## molecular O2 trapped interstitially in an amorphous In/Ga/Zn oxide, In:Ga:Zn = 1:1:2, EF at the CBM, relative to O2 gas
DD-PBE0 results
remark: a learned potential made the glass; not checked against measurements, and a related check on crystals missed; without dispersion
std. dev. of E_form over sites bordering voids at charge -1: 0.48 eV
std. dev. of E_form over sites bordering voids at charge -2: 0.60 eV